At the DFT (r2SCAN) level, the (10-11) facet of Zr3Ru4Sb (No. 166) (terminated by half a plane of Sb, with Ru beneath) shows a change in distance of the outermost Sb atoms from the slab midplane on relaxation of -0.09 angstrom.
According to DFT (r2SCAN), the (10-10) surface of La3NiInS7 (P63) (ending in half a plane of Ni over S) has a change in distance of the outermost Ni atoms from the slab midplane on relaxation of -0.65 angstrom.
At the DFT (r2SCAN) level, the (301) facet of Ni8Ge (No. 139) (Ni8Ge-terminated, with Ni8Ge beneath) shows a change in distance of the outermost Ni atoms from the slab midplane on relaxation of -0.04 angstrom and a change in distance of the outermost Ge atoms from the slab midplane on relaxation of 0.09 angstrom.
At the DFT (r2SCAN) level, the (101) surface of L10 MnIr (P4/mmm) (ending in MnIr over MnIr) shows a change in distance of the outermost Ir atoms from the slab midplane on relaxation of -0.07 angstrom and a change in distance of the outermost Mn atoms from the slab midplane on relaxation of 0.05 angstrom.